Ca$_2$AuMg in P4/mmm by optPBE-vdW → formation energy from the elements -0.44 eV per atom